{"compound": "Ta2SiB", "space_group": "P63/mmc", "method": "SCAN", "density of states within about 0.2 eV of the Fermi energy [states/eV per atom]": 0.409}
{"compound": "CaCu4In", "space_group": "F-43m", "method": "rMS-RPBEl", "density of states within about 0.2 eV of the Fermi energy [states/eV per atom]": 0.478}
{"compound": "MoPt2Se4Te2", "space_group": "C2/m", "method": "HSE", "density of states within about 0.2 eV of the Fermi energy [states/eV per atom]": 0.222, "spin polarisation near the Fermi level [%]": 30.42, "maximum local spin moment [μB]": 2.207}
{"compound": "Ir2CuAl", "space_group": "Fm-3m", "method": "LAK", "density of states within about 0.2 eV of the Fermi energy [states/eV per atom]": 0.877, "Fermi-surface average of vF [10⁵ m/s]": 4.212}
{"compound": "Hf3NbCN3", "space_group": "Immm", "method": "HSE", "density of states within about 0.2 eV of the Fermi energy [states/eV per atom]": 0.238}
{"compound": "BaAg2Ga3", "space_group": "P6/mmm", "method": "GGA-PBEsol", "remark": "doubtful", "density of states within about 0.2 eV of the Fermi energy [states/eV per atom]": 0.394}
{"compound": "La2ZnSi", "space_group": "Pmc21", "method": "HSE", "density of states within about 0.2 eV of the Fermi energy [states/eV per atom]": 0.852}
{"compound": "TiRh2NiB", "space_group": "P4/mmm", "method": "r²SCAN+rVV10", "density of states within about 0.2 eV of the Fermi energy [states/eV per atom]": 0.820, "spin polarisation near the Fermi level [%]": 78.54, "maximum local spin moment [μB]": 0.696}
{"compound": "Zr2Mo3Ir", "space_group": "R-3m", "system": "+3% [11-20]/[1-100] shear strain", "method": "HISS", "density of states within about 0.2 eV of the Fermi energy [states/eV per atom]": 0.575, "strain-induced change in total energy [meV atom⁻¹]": 3.161, "stress in shear [GPa]": 1.910}
{"compound": "La2NiZnSi2", "space_group": "Pmm2", "method": "r²SCAN+rVV10", "density of states within about 0.2 eV of the Fermi energy [states/eV per atom]": 0.666}
{"compound": "Mg3Pt2CuGa3", "space_group": "P-62m", "method": "DFT-LDA", "remark": "doubtful", "density of states within about 0.2 eV of the Fermi energy [states/eV per atom]": 0.382}
{"compound": "NbW2MoC4", "space_group": "Cmm2", "method": "r²SCAN+SOC", "density of states within about 0.2 eV of the Fermi energy [states/eV per atom]": 0.356}